Computed values

SrBi2Sb in P4/mmm (wavelength: 633, thickness: 10) was studied in DFT-PBEsol, where its minimum plasma frequency over polarization directions equals 6.57 eV, its reflectance (633 nm) equals 79 %, its plasmonic quality factor −ε1/ε2 at 633 nm equals 1.32, its CIELAB L* equals 90, its a* (CIE 1976 L*a*b*) equals 1 and its CIELAB b* equals 3.

VMoRuGa in F-43m (wavelength: 633, thickness: 10) was studied in DFT-PBEsol, where its minimum plasma frequency over polarization directions equals 4.31 eV, its reflectance (633 nm) equals 65 %, its plasmonic quality factor −ε1/ε2 at 633 nm equals 0.00, its CIELAB L* equals 82, its a* (CIE 1976 L*a*b*) equals 8 and its CIELAB b* equals -7.

CaMoPt in F-43m (wavelength: 633, thickness: 10) was studied in DFT-PBE, where its minimum plasma frequency over polarization directions equals 3.06 eV, its energy width ΔE of the transparent range above the lowest plasmon resonance equals 0.00 eV, its reflectance (633 nm) equals 51 %, its plasmonic quality factor −ε1/ε2 at 633 nm equals 0.21, its CIELAB L* equals 74 and its a* (CIE 1976 L*a*b*) equals 4.

Ba2HfNbO6 in P4/mmm was studied in r²SCAN+rVV10, where its minimum plasma frequency over polarization directions equals 2.05 eV, its solar absorptance of a flat surface equals 75 %, its plasmonic quality factor −ε1/ε2 at 633 nm equals 0.00, its reflectance (633 nm) equals 14 % and its light transmittance τv of a layer of thickness 10 nm under daylight illumination equals 76 %.

RbPdH2 in P4/mmm was studied in r²SCAN+rVV10, where its minimum plasma frequency over polarization directions equals 1.39 eV, its solar absorptance of a flat surface equals 46 %, its plasmonic quality factor −ε1/ε2 at 1064 nm equals 8.27, its reflectance (1064 nm) equals 68 %, its light transmittance τv of a layer of thickness 10 nm under daylight illumination equals 78 % and its polarization-dependent reflectance difference (1064 nm) equals 83 points.

Within DFT-r2SCAN, Y2BiO2 in I4/mmm is found to have a minimum plasma frequency over polarization directions of 0.27 eV, a solar absorptance of a flat surface of 46 %, a light transmittance τv of a layer of thickness 200 nm under daylight illumination of 52 % and an ωp,mid/ωp,max (principal values) of 1.

Ba2GaGe3F2 in P-4m2 (wavelength: 633, thickness: 10) was studied in DFT-PBEsol, where its minimum plasma frequency over polarization directions equals 0.10 eV, its reflectance (633 nm) equals 40 %, its plasmonic quality factor −ε1/ε2 at 633 nm equals 0.00, its CIELAB L* equals 69, its a* (CIE 1976 L*a*b*) equals 3 and its CIELAB b* equals -5.

Within r²SCAN+rVV10, LiBaBiTe in I4/mmm is found to have a minimum plasma frequency over polarization directions of 0.07 eV, a solar absorptance of a flat surface of 50 %, a plasmonic quality factor −ε1/ε2 at 633 nm of 0.00 and a reflectance (633 nm) of 42 %.

Within DFT-PBE, Sc3ZnC4 in Immm (wavelength: 633, thickness: 10) is found to have a minimum plasma frequency over polarization directions of 2.63 eV, a reflectance (633 nm) of 42 %, a plasmonic quality factor −ε1/ε2 at 633 nm of 0.00, a CIELAB L* of 71, an a* (CIE 1976 L*a*b*) of 0.00 and a CIELAB b* of 6.

Within DFT-PBE, BaSn3 in Pm-3m (wavelength: 532, thickness: 10) is found to have a minimum plasma frequency over polarization directions of 4.28 eV, a reflectance (532 nm) of 77 %, a plasmonic quality factor −ε1/ε2 at 532 nm of 1.40, a CIELAB L* of 91, an a* (CIE 1976 L*a*b*) of 1 and a CIELAB b* of 0.00.

SrPdP in P6_3/mmc was studied in r²SCAN+rVV10, where its minimum plasma frequency over polarization directions equals 0.93 eV, its solar absorptance of a flat surface equals 47 %, its plasmonic quality factor −ε1/ε2 at 633 nm equals 0.13 and its reflectance (633 nm) equals 52 %.

NaTcO3 in Pm-3m was studied in DFT-r2SCAN, where its minimum plasma frequency over polarization directions equals 4.28 eV, its solar absorptance of a flat surface equals 41 % and its visible light transmittance of a 20 nm thick film equals 72 %.

PdTe in Fm-3m (wavelength: 633, thickness: 10) was studied in DFT-PBEsol, where its minimum plasma frequency over polarization directions equals 8.65 eV, its reflectance (633 nm) equals 88 %, its plasmonic quality factor −ε1/ε2 at 633 nm equals 3.82, its CIELAB L* equals 90, its a* (CIE 1976 L*a*b*) equals 1 and its CIELAB b* equals 35.

KSrNb2O6 in Fm-3m was studied in DFT-r2SCAN, where its minimum plasma frequency over polarization directions equals 3.89 eV and its solar absorptance of a flat surface equals 51 %.

ZrTiN2 in Fd-3m was studied in DFT-r2SCAN, where its minimum plasma frequency over polarization directions equals 7.02 eV, its solar absorptance of a flat surface equals 20 %, its plasmonic quality factor −ε1/ε2 at 633 nm equals 4.04, its reflectance (633 nm) equals 88 %, its polarization-dependent reflectance difference (633 nm) equals 0 points and its ωp,mid/ωp,max (principal values) equals 1.

MgPd2Sn2 in P-4m2 (wavelength: 633, thickness: 10) was studied in DFT-PBEsol, where its minimum plasma frequency over polarization directions equals 5.77 eV, its reflectance (633 nm) equals 83 %, its plasmonic quality factor −ε1/ε2 at 633 nm equals 2.30, its CIELAB L* equals 92, its a* (CIE 1976 L*a*b*) equals -7 and its CIELAB b* equals 21.